Simulation summary

[r2SCAN] Bi2ZnO4 (P4_2/mbc): volume = 16.2 Å³ per atom
[r2SCAN] ScTiSnN (P63mc): volume = 15.5 Å³ per atom
[r2SCAN+rVV10] Y3AuTe2 (Fddd): volume = 28.2 Å³ per atom
[r2SCAN+U] Ag2MnO2(PO4) (C2/m): volume = 12.0 Å³ per atom
[r2SCAN] Sr2Cu6ZnAl (C2/m): volume = 19.0 Å³ per atom
[r2SCAN] Ba2Cu2Al (Immm): volume = 28.3 Å³ per atom
[r2SCAN] V2Fe3Ru3 (R3m): volume = 12.9 Å³ per atom
[r2SCAN] Hf2ZrGa2 (P4/mbm): volume = 19.4 Å³ per atom